DFT results

With r2SCAN, we obtain for ordered inverse spinel MgGa2O4 (P4_122) a ρ_calc of 5.35 g/cm³, an energy relative to competing phases of -53 meV/atom and a crystal binding energy relative to isolated atoms of 5.07 eV atom⁻¹. Experimentally, MgGa2O4 (inverse spinel, Fd-3m) has a density of 5.33 g/cm³.
Calculations on Zn3ScGaO6 (R3m) with r2SCAN yield a ρ_calc of 5.35 g/cm³, an energy relative to competing phases of 24 meV/atom and a crystal binding energy relative to isolated atoms of 4.81 eV atom⁻¹.
Calculations on Sr4Nb2O9 (P-3c1) with r2SCAN yield a ρ_calc of 4.94 g/cm³, an energy relative to competing phases of 41 meV/atom and a crystal binding energy relative to isolated atoms of 6.17 eV atom⁻¹.
Calculations on Y3InTe2 (C2/m) with r2SCAN+rVV10 yield a ρ_calc of 5.98 g/cm³, an energy relative to competing phases of 37 meV/atom, a crystal binding energy relative to isolated atoms of 4.70 eV atom⁻¹ and a DOS(EF) of 0.28 per eV per atom.
Calculations on PuBi2 (Cmcm) with r2SCAN+rVV10 yield a ρ_calc of 12.40 g/cm³, an energy relative to competing phases of -73 meV/atom, a crystal binding energy relative to isolated atoms of 3.50 eV atom⁻¹ and a DOS(EF) of 0.88 per eV per atom.
With r2SCAN, we obtain for Sr2CuN2 (I4/mmm) a ρ_calc of 4.83 g/cm³, an energy relative to competing phases of 46 meV/atom and a DOS(EF) of 0.48 per eV per atom.
With r2SCAN, we obtain for Pd3B (Pnma) a ρ_calc of 10.78 g/cm³, an energy relative to competing phases of -8 meV/atom, a crystal binding energy relative to isolated atoms of 4.89 eV atom⁻¹ and a DOS(EF) of 0.36 per eV per atom. As measured, it has a density of 10.925 g/cm³ (X-ray).
With r2SCAN, we obtain for Zr4MoN4 (I4/m) a ρ_calc of 7.49 g/cm³, an energy relative to competing phases of 154 meV/atom, a crystal binding energy relative to isolated atoms of 6.86 eV atom⁻¹ and a DOS(EF) of 0.19 per eV per atom.
With r2SCAN, we obtain for AgCdAlTe3 (Cm) a ρ_calc of 5.41 g/cm³, an energy relative to competing phases of 20 meV/atom and a crystal binding energy relative to isolated atoms of 2.85 eV atom⁻¹.
Calculations on MnB (Cmcm) with r2SCAN yield a ρ_calc of 6.54 g/cm³, an energy relative to competing phases of 11 meV/atom, a crystal binding energy relative to isolated atoms of 5.17 eV atom⁻¹ and a DOS(EF) of 0.31 per eV per atom. In experiments on MnB (Pnma), the density is 6.2 g/cm³ (288 K).
With r2SCAN, we obtain for BiPt2Te3 (P-3m1) a ρ_calc of 10.44 g/cm³, an energy relative to competing phases of 1 meV/atom, a crystal binding energy relative to isolated atoms of 3.81 eV atom⁻¹ and a DOS(EF) of 0.43 per eV per atom.
Calculations on sulvanite Cu3NbTe4 (P-43m) with r2SCAN+rVV10 yield a ρ_calc of 6.38 g/cm³, an energy relative to competing phases of -80 meV/atom and a crystal binding energy relative to isolated atoms of 3.95 eV atom⁻¹.
With r2SCAN, we obtain for Sr2V3O9 (Cc) a ρ_calc of 4.23 g/cm³, an energy relative to competing phases of -3 meV/atom and a crystal binding energy relative to isolated atoms of 6.04 eV atom⁻¹.
With r2SCAN, we obtain for MnCo2Al4 (I4/mmm) a ρ_calc of 5.28 g/cm³, an energy relative to competing phases of 27 meV/atom, a crystal binding energy relative to isolated atoms of 4.27 eV atom⁻¹ and a DOS(EF) of 0.28 per eV per atom.
Calculations on Sc2GeTe4 (C2/m) with r2SCAN+rVV10 yield a ρ_calc of 5.42 g/cm³, an energy relative to competing phases of 52 meV/atom and a crystal binding energy relative to isolated atoms of 4.21 eV atom⁻¹.
With r2SCAN, we obtain for Al4SnO8 (C2/m) a ρ_calc of 4.30 g/cm³, an energy relative to competing phases of 38 meV/atom and a crystal binding energy relative to isolated atoms of 6.03 eV atom⁻¹.